Simulation summary

r2SCAN meta-GGA run on Sr3Hf3O6(BO3)2 (space group P-62m) finished: formation energy = -3.4 eV/atom
r2SCAN meta-GGA run on TlLaCd3Se5 (space group P3m1) finished: electronic permittivity by r2SCAN = 6.97
r2SCAN meta-GGA run on Sr2UN3Cl (space group P-6m2), temperature: 300 finished: lattice thermal conductivity in its best direction at 300 K by the Boltzmann equation in r2SCAN = 6.57 W/(m K), mean lattice thermal conductivity with one isotope of each element at 300 K by the Boltzmann equation in r2SCAN = 5.15 W/(m K), share of the heat-carrying phonons' scattering that is by four-phonon collisions at 300 K by the Boltzmann equation in r2SCAN = 10 %, free path beyond which half of the heat is carried at 300 K by the Boltzmann equation in r2SCAN = 26.4 nm
r2SCAN meta-GGA run on cubic As4O6 finished: formation energy = -1.3 eV/atom [measured: formation enthalpy = -314 kcal/mol (octahedral, 298 K)]
G0W0@r²SCAN run on KAgSc2O4 (space group P-3m1), start: r²SCAN finished: least direct gap by G0W0 from r2SCAN = 4.73 eV, excess of the least direct gap over the band gap by G0W0 from r2SCAN = 0.23 eV
r²SCAN+rVV10 run on HfTe6Cl6 (space group Pbcm) finished: density = 4.88 g/cm³, energy above competing phases = -7 meV/atom, cohesive energy = 3.29 eV/atom
r²SCAN+rVV10 run on CaPd2CuAs (space group P4/nmm) finished: share of sunlight that a flat surface absorbs = 44 %, plasmonic quality −ε1/ε2 at 633 nm = 0.00, reflectance at 633 nm = 53 %, transmittance of daylight through a film 10 nm thick = 25 %, contrast of the reflectance between polarisations at 633 nm = 9 points
r2SCAN meta-GGA run on PdGeSb (space group P213) finished: density = 8.01 g/cm³, cohesive energy = 3.68 eV/atom, states at Fermi level = 0.544 per eV per atom